{"compound": "tetragonal Co2HfSiGe", "space_group": "No. 123", "system": "2 + 2 superlattice", "method": "r²SCAN", "density [g/cc]": 9.705, "mean NN distance [angstrom]": 2.364, "lattice parameter along the a axis [angstrom]": 3.734, "c lattice constant [angstrom]": 9.747, "avg. distance from Si to its 5 NNs [angstrom]": 2.234, "avg. distance from Ge to its 5 NNs [angstrom]": 2.311}
{"compound": "orthorhombic VMnCr", "space_group": "No. 65", "system": "1 + 1 superlattice", "method": "r²SCAN", "density [g/cc]": 7.569, "mean NN distance [angstrom]": 2.444, "lattice parameter along the a axis [angstrom]": 4.022, "lattice parameter b [angstrom]": 8.564, "c lattice constant [angstrom]": 4.023, "avg. distance from Cr to its 8 NNs [angstrom]": 2.459}
{"compound": "rhombohedral ScInSe2", "space_group": "No. 160", "method": "GGA-PBEsol", "density [g/cc]": 5.427, "mean NN distance [angstrom]": 2.814, "lattice parameter along the a axis [angstrom]": 3.827, "c lattice constant [angstrom]": 22.99, "avg. distance from Se to its 3 NNs [angstrom]": 2.697}
{"compound": "cubic Al2NbVO8", "space_group": "No. 216", "system": "1 + 1 superlattice", "method": "HSE", "density [g/cc]": 3.913, "mean NN distance [angstrom]": 1.745, "lattice parameter along the a axis [angstrom]": 8.209, "avg. distance from V to its 4 NNs [angstrom]": 1.723, "avg. distance from Nb to its 4 NNs [angstrom]": 1.819}
{"compound": "triclinic Cs2TeSeS4", "space_group": "No. 1", "method": "GGA-PBEsol", "density [g/cc]": 3.784, "mean NN distance [angstrom]": 2.496, "lattice parameter along the a axis [angstrom]": 6.284, "lattice parameter b [angstrom]": 6.348, "c lattice constant [angstrom]": 7.344, "avg. distance from Cs to its 9 NNs [angstrom]": 3.653}
{"compound": "monoclinic Mg3Cd3SeSTe4", "space_group": "No. 8", "system": "1 + 1 superlattice", "method": "HSE", "density [g/cc]": 4.575, "mean NN distance [angstrom]": 2.668, "lattice parameter along the a axis [angstrom]": 19.20, "lattice parameter b [angstrom]": 4.485, "c lattice constant [angstrom]": 8.943, "β (conventional cell) [deg]": 103.5}
{"compound": "ZrTiGe", "space_group": "P4/nmm", "method": "r²SCAN", "density [g/cc]": 6.459, "mean NN distance [angstrom]": 2.742, "lattice parameter along the a axis [angstrom]": 3.829, "c lattice constant [angstrom]": 7.425, "avg. distance from Zr to its 5 NNs [angstrom]": 2.812}
{"compound": "monoclinic InBi", "space_group": "No. 11", "system": "4 + 4 superlattice", "method": "GGA-PBEsol", "density [g/cc]": 9.339, "mean NN distance [angstrom]": 3.080, "lattice parameter along the a axis [angstrom]": 4.578, "lattice parameter b [angstrom]": 5.219, "c lattice constant [angstrom]": 9.640, "β (conventional cell) [deg]": 90.70}
{"compound": "tetragonal BSiGeAs", "space_group": "No. 81", "system": "2 + 2 superlattice", "method": "HSE", "density [g/cc]": 4.570, "mean NN distance [angstrom]": 2.141, "lattice parameter along the a axis [angstrom]": 5.157, "c lattice constant [angstrom]": 10.19, "avg. distance from Si to its 2 NNs [angstrom]": 2.033, "avg. distance from Ge to its 2 NNs [angstrom]": 2.081}
{"compound": "Bi2Se2ICl", "space_group": "P3m1", "system": "1 + 1 superlattice", "method": "r²SCAN+D3(BJ)", "density [g/cc]": 6.344, "mean NN distance [angstrom]": 2.926, "lattice parameter along the a axis [angstrom]": 4.163, "c lattice constant [angstrom]": 12.88, "avg. distance from I to its 3 NNs [angstrom]": 3.243, "avg. distance from Cl to its 3 NNs [angstrom]": 2.933}
{"compound": "trigonal NaLiB2C2", "space_group": "No. 164", "system": "1 + 1 superlattice", "method": "r²SCAN", "density [g/cc]": 2.463, "mean NN distance [angstrom]": 1.899, "lattice parameter along the a axis [angstrom]": 2.774, "c lattice constant [angstrom]": 7.645, "avg. distance from Li to its 12 NNs [angstrom]": 2.364, "avg. distance from Na to its 12 NNs [angstrom]": 2.629}
{"compound": "monoclinic AgLaPdPtAl2", "space_group": "No. 13", "system": "2 + 2 superlattice", "method": "r²SCAN", "density [g/cc]": 8.562, "mean NN distance [angstrom]": 2.681, "lattice parameter along the a axis [angstrom]": 7.089, "lattice parameter b [angstrom]": 8.730, "c lattice constant [angstrom]": 7.550, "β (conventional cell) [deg]": 90.02}
{"compound": "tetragonal SrSe2Te", "space_group": "No. 113", "method": "HSE", "density [g/cc]": 5.592, "mean NN distance [angstrom]": 2.768, "lattice parameter along the a axis [angstrom]": 7.395, "c lattice constant [angstrom]": 4.052, "avg. distance from Sr to its 14 NNs [angstrom]": 3.560}
{"compound": "hexagonal Al2SbAs", "space_group": "No. 187", "system": "1 + 1 superlattice", "method": "r²SCAN", "density [g/cc]": 5.022, "mean NN distance [angstrom]": 2.702, "lattice parameter along the a axis [angstrom]": 3.824, "avg. distance from As to its 6 NNs [angstrom]": 2.654, "avg. distance from Sb to its 6 NNs [angstrom]": 2.848}
{"compound": "monoclinic TaNb2In", "space_group": "No. 13", "system": "2 + 2 superlattice", "method": "r²SCAN", "density [g/cc]": 10.21, "mean NN distance [angstrom]": 2.811, "lattice parameter along the a axis [angstrom]": 5.588, "lattice parameter b [angstrom]": 10.84, "c lattice constant [angstrom]": 9.342, "β (conventional cell) [deg]": 123.9}
{"compound": "AgSbSe", "space_group": "Pnma", "method": "r²SCAN", "density [g/cc]": 5.794, "mean NN distance [angstrom]": 2.596, "lattice parameter along the a axis [angstrom]": 12.83, "lattice parameter b [angstrom]": 4.333, "c lattice constant [angstrom]": 6.366, "avg. distance from Se to its 4 NNs [angstrom]": 2.629}
{"compound": "hexagonal MnFeW2P4", "space_group": "No. 187", "system": "2 + 2 superlattice", "method": "GGA-PBEsol", "density [g/cc]": 9.592, "mean NN distance [angstrom]": 2.313, "lattice parameter along the a axis [angstrom]": 3.230, "c lattice constant [angstrom]": 23.08, "avg. distance from Fe to its 6 NNs [angstrom]": 2.233, "avg. distance from Mn to its 6 NNs [angstrom]": 2.302}
{"compound": "orthorhombic CoRhPt4", "space_group": "No. 67", "system": "2 + 2 superlattice", "method": "r²SCAN", "density [g/cc]": 17.96, "mean NN distance [angstrom]": 2.673, "lattice parameter along the a axis [angstrom]": 3.848, "lattice parameter b [angstrom]": 11.69, "c lattice constant [angstrom]": 7.749, "avg. distance from Rh to its 12 NNs [angstrom]": 2.719}
{"compound": "triclinic BaSr2TeSeS", "space_group": "No. 1", "system": "2 + 2 superlattice", "method": "HSE", "density [g/cc]": 4.503, "mean NN distance [angstrom]": 3.115, "lattice parameter along the a axis [angstrom]": 7.932, "lattice parameter b [angstrom]": 7.939, "c lattice constant [angstrom]": 15.14, "avg. distance from S to its 6 NNs [angstrom]": 3.164}
{"compound": "Ta4VWMn2", "space_group": "P4/mmm", "system": "1 + 1 superlattice", "method": "r²SCAN", "density [g/cc]": 14.52, "mean NN distance [angstrom]": 2.688, "lattice parameter along the a axis [angstrom]": 3.111, "c lattice constant [angstrom]": 12.62, "avg. distance from W to its 8 NNs [angstrom]": 2.762, "avg. distance from V to its 8 NNs [angstrom]": 2.731}
{"compound": "CoNiGa2", "space_group": "P4/mmm", "system": "4 + 4 superlattice", "method": "GGA-PBEsol", "density [g/cc]": 9.155, "mean NN distance [angstrom]": 2.470, "lattice parameter along the a axis [angstrom]": 2.834, "c lattice constant [angstrom]": 23.22, "avg. distance from Co to its 8 NNs [angstrom]": 2.463, "avg. distance from Ni to its 8 NNs [angstrom]": 2.485}
{"compound": "tetragonal MoWNi6", "space_group": "No. 123", "system": "1 + 1 superlattice", "method": "GGA-PBEsol", "density [g/cc]": 11.26, "mean NN distance [angstrom]": 2.486, "lattice parameter along the a axis [angstrom]": 2.583, "c lattice constant [angstrom]": 13.97, "avg. distance from Mo to its 12 NNs [angstrom]": 2.595, "avg. distance from W to its 12 NNs [angstrom]": 2.596}
{"compound": "monoclinic HfLi2Ag2Hg", "space_group": "No. 8", "method": "r²SCAN", "density [g/cc]": 9.347, "mean NN distance [angstrom]": 2.762, "lattice parameter along the a axis [angstrom]": 10.07, "lattice parameter b [angstrom]": 3.174, "c lattice constant [angstrom]": 7.130, "β (conventional cell) [deg]": 108.3}
{"compound": "monoclinic ZrTaNbN", "space_group": "No. 11", "system": "2 + 2 superlattice", "method": "r²SCAN", "density [g/cc]": 10.22, "mean NN distance [angstrom]": 2.310, "lattice parameter along the a axis [angstrom]": 6.637, "lattice parameter b [angstrom]": 3.320, "c lattice constant [angstrom]": 11.19, "β (conventional cell) [deg]": 90.21}